Simulation summary

* In dangling bond (backed by two P and one O) with added H near the interface of Al2O3 on In-terminated InP(001), 0.4 Å into the InP from interface 1, the upper cation-terminated (001) face of InP against Al2O3: HSE06 (remark: one site in one model; a lower structure may be missing; not checked against measurements) binding energy (positive if bound) relative to interstitial H 9.1 Å into the InP (Fermi level at the CBM of InP) 1.88 eV